DFT results

r2SCAN run on HF-modified H-Si(111) (originally one H on each top Si, 1.7 HF/nm² added), recoil ejection of H from the surface, PKA: outermost H with 1 H–Si bond to the surface, direction: outward normal, cell: 1.15 nm², temperature: 0 K finished: hydrogen–silicon bond length to the surface before the kick = 1.48 Å, Bader charge on the kicked H atom before the kick = -0.62 e